PET-MAD-S 1.6+D3(BJ) (machine-learned potential) run on Al1 In1 N3 Sc1 (No. 156), neutral scandium antisite on the aluminum site, (0001) biaxial strain ε = -1.5%, 24-atom cell, relative to the pure elements finished: ΔEf = -1.33 eV
DFT-PBEsol run on IrCo2Pt (I-4m2), (100) surface, 7.3 Å film finished: density of states within about 0.2 eV of the Fermi energy = 1.503 states/eV per atom, spin polarization P close to the Fermi level = -31.43 %
DFT (r2SCAN) run on ordered K0.5Na0.5Li3PbO4 (No. 1) (remark: doubtful) finished: direction-averaged hole mass mh (harmonic mean) = 4.273 mₑ
DFT-PBE run on S (No. 154), substitutional arsenic dopant, 1 in every 27 substituted (remark: doubtful) finished: a = 5.168 Å